Computed values

[a search for surface states (r²SCAN+rVV10)] Ag3AsSe4 (Pmn21): calculated reach of empty surface states into the gap = 0.00 eV, calculated reach of filled surface states into the gap = 0.06 eV, calculated part of the gap that surface states fill = 0.06 eV
[r²SCANh] AlMnO5Si (Pnnm): volume = 11 Å³ per atom
[r²SCAN+rVV10] AgO2Tl (R-3m): shear modulus = 16 GPa, Young's modulus = 46 GPa
[r²SCAN+rVV10, against HSE06's band edges] N6S5 (C2/c), copper interstitial (Cu_i): defect's donor level, below the conduction-band bottom = 0.56 eV, defect's deepest level, from the nearer band edge = 0.56 eV
[r2SCAN] Be17Hf2 (R-3m): bulk modulus = 134 GPa
[r2SCAN] CaCuSi2 (P21/m), temperature: 1200, phases: crystal: volume of the crystal at 1200 K, by ab initio dynamics = 18.71 Å³ per atom
[r2SCAN] HfTi3Si2 (Fmm2), (113) surface: surface energy = 2.3 J/m²
[HSE06] rhombohedral BiFeO3: calculated least direct gap = 3.43 eV, calculated band gap with spin-orbit coupling = 3.35 eV
[r2SCAN] Pd8Te (I4/mmm): energy of formation = -0.1 eV per atom
[r2SCAN] UNi4Pt (F-43m): volume = 13 Å³ per atom
[r2SCAN] AgRhY4 (F-43m): net moment = 0.0 μB per atom
[r²SCAN, Reuss's bound at 300 K] α-CTa2: Reuss bulk modulus at 300 K by r2SCAN = 266.5 GPa
[r2SCAN] Sc4In2O (I4/mmm), (001) surface (remark: on (001), with the saddle 0.06 eV below the gas): barrier to splitting gaseous NH3 in r2SCAN = 0.00 eV
[HSE06] CaGe2O5 (P-1): calculated band gap = 4.6 eV
[r²SCAN+rVV10] Ag2S2SnTe (Imm2): shear modulus = 11 GPa, Young's modulus = 31 GPa
[the study of a molecule's splitting in DFT (r²SCAN, on a path from the gas that only a learned potential relaxed)] MoO3Y (Pnma), (121) surface (remark: on (121)): barrier to splitting gaseous H2O in r2SCAN = 0.00 eV